DFT results

graphite (0001), one impact of a neutral 42 eV Ar atom, incidence: normal, impact parameters: 0.08 Å and 1.36 Å (two first-layer C atoms), slab temperature: 0 K, depth origin: topmost host atom, positive downward by r2SCAN molecular dynamics (remark: one trajectory, not a mean) => ΔE_pot at 0.9 fs -0.03 eV, ΔE_pot at 5.5 fs 0.20 eV, ΔE_pot at 10.1 fs 2.29 eV, ΔE_pot at 15 fs 10.91 eV, ΔE_pot at 19.8 fs 20.24 eV, ΔE_pot at 22.3 fs 20.17 eV
a-InGaZnO (In:Ga:Zn = 3:1:1), Zn atom (bonded to 4 O; 2.77 Å from the defect) at an O vacancy (charge 0; the missing O was bonded to 1 In and 3 Zn; nearest metals In at 1.2 Å, Zn at 2.0 Å, Zn at 2.4 Å, Zn at 2.8 Å and Zn at 3.3 Å) by r2SCAN (remark: not checked against measurements; a learned potential made the glass; with the core hole its sign may differ) => initial-state chemical shift of the Zn 1s binding energy from its mean in the defect-free film 0.32 eV, Zn 1s binding energy shift in the initial-state approximation, relative to the same atom without the defect 0.18 eV
gaseous In(MeCp)Me⁻, singlet, rearranged, anion of: methyl(methylcyclopentadienyl)indium by ωB97X-D3(BJ) => zero point energy (ZPE) 3.897 eV
gas-phase reaction ZrBr4 + HF → ZrFBr3 + HBr by ωB97M-V//PBE0-D3(BJ) (remark: not checked against measurements) => ΔrH(298 K) -26.5 kJ/mol, Gibbs free energy change of the reaction at 298 K and 1 bar -33 kJ/mol, Gibbs free energy change of the reaction at 500 K and 1 bar -38 kJ/mol, Gibbs free energy change of the reaction at 700 K and 1 bar -43 kJ/mol
(2×1)-reconstructed Si(100) carrying one Cl on every dimer atom, etch step (*Si)2(*SiCl)SiCl + HCl(g) → (*Si)(*SiCl)SiCl2 + *SiH (HCl breaking the Si-Si back bond), 1.18 nm² slab cell by r2SCAN+rVV10 => zero-point correction to the activation barrier from the adsorbed state -0.05 eV, ΔZPE of the transition state relative to the separated reactants -0.03 eV, ZPE correction to the adsorption energy before reaction 0.02 eV, ZPE correction to the reaction energy (separated reactants → product) 0.06 eV
two-atom system of uncharged Ni and Bi in free space, spin-polarized (unrestricted), lowest state found by scalar-relativistic LDA (remark: unlike r2SCAN's) => net number of unpaired electrons at 0.35 Å 5, net number of unpaired electrons at 1.5 Å 1, net number of unpaired electrons at 2.2 Å 1
amorphous HfO2 surface bearing 6.7 OH groups per nm², reaction O-H* + HfCl4 → O-HfCl3* + HCl at a full inhibitor layer of bis(dimethylamino)dimethylsilane (bound by SiMe2(NMe2)2 + H* → SiC4H12N* + C2H7N; 1.7 per nm²), less one molecule per cell,, in-plane cell area 1.19 nm² by ωB97M-V//r2SCAN+rVV10 (remark: not checked against measurements; one patch of a glass that a learned potential made) => reaction energy including product desorption, relative to the separated reactants -1.30 eV
SiF4(ads) → SiF3(ads) + F(ads) on Mo(110) at a Si precoverage of 14.3 nm⁻², slab cell with a surface area of 1.12 nm² by rev-vdW-DF2 (remark: this method missed its lab check on clean surfaces' barriers) => Ea from the adsorbed reactant 0.89 eV, reverse activation barrier from the separately adsorbed products 1.07 eV, transition-state energy relative to the gas-phase reactant 0.67 eV
O vacancy near the interface of orthorhombic Hf0.5Zr0.5O2(100) on amorphous SiO2, 5.0 Å into the amorphous SiO2 from interface 1, total charge +1, reaction: Si-H-Si → Si-Si + H on a nearby anion by r2SCAN (remark: one path at one site in one model; the end differs between HSE06 and r2SCAN; not checked against measurements) => reverse barrier 0.31 eV, ΔE_rxn 1.23 eV
Zr substituting for Al at the 180° domain wall on (10-10) in wurtzite AlN, IDB* boundary (zigzag), defect carrying charge +1, sheet density of one defect per 93 Å², wall translated with a flat profile by r2SCAN+rVV10 (remark: not checked against measurements) => energy barrier for moving the defect-free domain wall over the same wall area 3.109 eV
dissociative ionization of gaseous RuF(CO) to RuF⁺ + CO + 2e⁻ by electron impact by CCSD(T)//ωB97X-D3(BJ) (remark: not checked against measurements) => 0 K thermochemical limit for the reaction 10.19 eV
V_O in amorphous In-Ga-Zn-O (In:Ga:Zn = 2:1:1 at. ratio), sample #3, 171 atoms by r2SCAN + transition-state theory (remark: a learned potential made the glass; not checked against measurements) => log10 D (cm²/s) at 100 °C, q = +2 -18.1, log10 D (cm²/s) at 200 °C, q = +2 -14.3, log10 D (cm²/s) at 300 °C, q = +2 -11.8, log10 D (cm²/s) at 400 °C, q = +2 -10.0
β-N4Si3 [P63/m], Si vacancy, lowest-energy configuration for each charge state by r2SCAN (remark: not checked against measurements) => relaxation volume in charge state -2 with the Fermi level at the valence band maximum -1.0 Å³, relaxation volume (charge state -2, electron reservoir at the CBM) -5.6 Å³, formation energy shift per percent of tensile biaxial (001) strain, q = -2, at EF = EV 105 meV/%, minimum ∂E_form/∂ε over orientations, uniaxial tension along [100] with lateral relaxation, charge state -2, Fermi level at Ev -38 meV/%, maximum strain derivative of the defect formation energy over orientations, uniaxial tension along [100], charge state -2, Fermi level at the VBM 95 meV/%
zincblende GaSb [F-43m], Ge at the Sb position, under the most favourable growth conditions for the dopant, Δμ_Ge = 0 eV and Δμ_Sb = -0.42 eV relative to the elemental phases by r2SCAN+rVV10 with HSE06 band edges (remark: an unsure finite-size correction; not checked against measurements) => ΔEf(q = -1) with the Fermi energy at the VBM 0.36 eV, formation energy with the Fermi level at midgap -0.08 eV
O vacancy in the vicinity of the a-InGa3Zn2O8/a-Al2O3 interface, 0.8 Å into the amorphous InGa3Zn2O8 from interface 2, total charge 0, reaction: the O vacancy + H2 → 2 H on its cations by HISS (remark: one path at one site in one model; not checked against measurements) => reverse barrier 1.61 eV
Al(CH3)3Cl(ads) → Al(CH3)3(ads) + Cl(ads) on Al-terminated γ-TiAl(110) by r2SCAN+rVV10//rev-vdW-DF2 (remark: the same calculation in rev-vdW-DF2 missed its lab check; only an estimate, as no saddle converged; the slab's lower magnetic state isn't used) => Ea from the adsorbed reactant 0.53 eV
the aqueous cleavage of the In-As bond of In(OH)2(H2O)-AsH2 (a cluster model of InAs) by OH⁻, 3 further explicit waters, etchant at 1 mol/L, hydrolysis by ωB97M-V/SMD//B3LYP-D4 (remark: this method missed its lab check; the metal has fewer neighbors than in many solids, so may react far more easily than its film; the metal may hold too few waters; ωB97M-V's barriers on metals are below measured ones) => ΔG‡ component at 25 °C from the electronic energy in vacuum 102.3 kJ/mol, continuum solvation contribution to ΔG‡ at 25 °C 20.2 kJ/mol, vibrational zero-point term in the activation Gibbs energy at T = 25 °C -14.4 kJ/mol, ΔH‡_thermal (25 °C, excl. ZPE) -1.5 kJ/mol, ΔG‡ − ΔH‡ at 25 °C (entropic term, −TΔS‡) 3.9 kJ/mol
Hf(NEtMe)4 adsorbed on hydroxylated monoclinic ZrO2(-111), with 4.5 bridging OH per nm², molecularly adsorbed at 0.75 per nm² by HSE06-D3//r2SCAN+rVV10 (remark: not checked against measurements; at best metastable, as a reacted form is lower in r2SCAN+rVV10; a bond of the surface opens) => E_ads (negative for stable adsorption) -2.45 eV
Pbcn-phase HfO2 with In and Ta substituting 6.25% and 6.25% of the cations, respectively, unstressed, disorder represented by a single Hf28In2Ta2O64 quasirandom cell by PBEsol (remark: not checked against measurements) => relative energy with respect to the ferroelectric Pca2_1 phase 45.1 meV per formula unit
*CF3C(O)2CHC(O)CF2O → *CF2C(O)CHC(CF3)(O)O + *O over Cu(111) by harmonic transition-state theory on r2SCAN+rVV10//rev-vdW-DF2 (remark: the same calculation in rev-vdW-DF2 missed its lab check on barriers) => log₁₀ of the forward rate constant kf (s⁻¹) at 200 °C -5.1, log₁₀ of the forward rate constant kf (s⁻¹) at 300 °C -1.9, log₁₀ of the forward rate constant kf (s⁻¹) at 400 °C 0.3, 300 °C reverse rate constant per site at unit coverages, log10(k/s⁻¹) 7.3
clean Ir(111) surface, Cl atom (bonded to 3 Ir of the surface) of the adsorbed product of the step MoO2Cl2 → MoO2Cl* + Cl*, 0.98 nm⁻² coverage by RPBE ΔSCF on r2SCAN+rVV10 geometries (remark: not checked against measurements; the product may have lower forms) => ΔEB(Cl 2p3/2) relative to Mo-bonded Cl in MoO2Cl2 gas with the surface's pre-adsorption work function added -2.27 eV
amorphous SiO2 surface bearing 4.1 OH groups per nm², reaction Mo(CO)6 → Mo(CO)5* + CO at a full inhibitor layer of (dimethylamino)trimethylsilane (bound by SiMe3(NMe2) + H* → SiC3H9* + C2H7N; 2.8 per nm²), 1.45 nm² surface unit cell, gas-phase pressure of 10 Pa by transition-state theory on r2SCAN+rVV10 (remark: not checked against measurements; one patch of a glass that a learned potential made; the slab has a lower form; with estimated vibrations) => log10(r_net / s⁻¹) per site at 150 °C, competing reactions neglected -20.1, log10(r_net / s⁻¹) per site at 250 °C, competing reactions neglected -16.3, log10(r_net / s⁻¹) per site at 350 °C, competing reactions neglected -13.8
amorphous InGaZnO4 bearing 6.9 OH groups per square nanometer, O atom (in C3H8AlO2; bonded to C and Al, and to Ga of the surface) of the adsorbed product of the step O-AlMe(OiPr)* + H2O → O-Al(OH)(OiPr)* + CH4 (earlier: AlMe2(OiPr) monomer binds at O-H and loses Me as CH4), 0.86 nm⁻² coverage by HSE06 ΔSCF on r2SCAN+rVV10 geometries (remark: not checked against measurements; one small patch, and a learned potential made the glass; the surface is metastable, as it has a lower form; the product may have lower forms) => shift in oxygen 1s binding energy from that of oxygen bonded to carbon and aluminum in dimethylaluminium isopropoxide vapour 0.37 eV
cubic Rh [Fm-3m], uniaxial tension along [111] superimposed on a constant hydrostatic pressure of 8 GPa, other stress components relaxed, stress and strain relative to the hydrostatic state by r2SCAN (remark: run without spin, though a magnetic state lies lower at the highest stress; past the first instability in r2SCAN) => ρv² of the slowest elastic wave at 10% elongation 52.3 GPa, ρv² of the slowest elastic wave at 17.5% elongation 1.4 GPa
amorphous Al2O3 with 7.2 OH per nm², reaction O-H* + MoO2Cl2 → O-MoO2Cl* + HCl at a full inhibitor layer of acetic acid (bound by AcOH + OH* → C2H3O2* + H2O; 5.4 per nm²), less one molecule per cell,, 1.11 nm² cell, gas at 10 Pa by transition-state theory on ωB97M-V//r2SCAN+rVV10 (remark: not checked against measurements; one patch of a glass that a learned potential made; the reference layer relaxed to a lower form; the slab has a lower form; with estimated vibrations) => activation energy for reaction out of the adsorbed state from the Arrhenius equation at 400 °C 1.50 eV, base-10 logarithm of the unimolecular rate constant from the adsorbed state in s⁻¹ at 400 °C 2.0, log10 of the backward rate constant (s⁻¹) at 400 °C 8.4, −kB d ln k_des/d(1/T) of the gaseous product at 400 °C 0.44 eV, log10(k_des/s⁻¹) of the gaseous product at 400 °C 12.3, log10 of the reaction probability per impingement at T = 400 °C -7.0
F_O in amorphous In-Zn oxide (In:Zn = 1:3), charge +1, as a fluoride ion, with F bonded to Zn at 2.07 Å, Zn at 2.14 Å, In at 2.25 Å by r2SCAN (remark: a learned potential made the glass) => wavenumber of the highest harmonic normal mode of the defect in a frozen host 356 1/cm, Bader charge on that F atom -0.80 e
O vacancy in an Mo(110)–a-Al2O3–Mo(110) sandwich containing 6.2 surplus O atoms per nm², in amorphous Al2O3, 5.9 Å from the outermost electrode layer at interface 2, site with 3 Al nearest neighbours, areal density 8.9×10¹³ cm⁻² by r2SCAN (remark: one site in one model) => equilibrium defect charge state at the electrode's Fermi level 0.00 e, shortest distance between Al atoms across the vacancy 2.62 Å
cubic CoSi [P213], (310) slab, outer planes as cut: Si/Co/Co/Si at depths of 0.0/0.1/0.2/0.3 Å by optB88-vdW//rev-vdW-DF2 (remark: not checked against measurements) => workfunction 4.95 eV [expt.: CoSi (P213): work function 4.87 eV (polycrystal)]
BPSG dielectric containing three boron and two phosphorus atoms per 14 silicon atoms (represented by Si28B6P4O75), reaction P=O + NH3 → P(NH2)-OH of one molecule with one P=O bond, minimum over the sampled bonds of this type by rev-vdW-DF2 on r2SCAN+rVV10 geometries (remark: barely checked against measurements; the glass is a bond-switching model; probably about 0.2 eV too low, to judge by coupled cluster on molecules) => ΔE‡ (relative to the separated gas molecule and glass) 0.86 eV
a-InGaZnO (In:Ga:Zn = 1:1:4), O atom (bonded to 1 In, 1 Ga and 1 Zn at 1.84 to 2.13 Å), non-defective cell, melt-quench realization 4 by r2SCAN with semicore states (remark: such values missed their lab check; a learned potential made the glass) => ¹⁷O QCC (C_Q) 5.22 MHz
amorphous Ga-Zn-O with Ga:Zn = 5:1, O atom (bonded to 2 Ga and 1 Zn; to 3 Ga without the defect; 2.91 Å from the defect) at an O vacancy holding one H (charge +1; as H on metal; the missing O was bonded to 3 Ga; nearest metals Ga at 1.8 Å, Ga at 2.0 Å, Ga at 2.0 Å, Zn at 3.2 Å and Ga at 3.4 Å) by r2SCAN (remark: such values missed their lab check; a learned potential made the glass; includes a lasting rearrangement of the glass) => ¹⁷O QCC (C_Q) -5.87 MHz, EFG asymmetry parameter η 0.68
N dangling bond (backed by two Si) near the interface of Si3N4 on Si(001), 0.0 Å into the Si from interface 2, total charge +1, reaction: among the atoms of N-H + H in a bond of the channel, a step that breaks Si-H and Si-H and forms Si-Si and N-H by HISS (remark: one path at one site in one model; a more direct path may be much lower; the reactants have a lower arrangement; the same calculation in HSE06 missed its lab check) => activation energy of the forward reaction 0.68 eV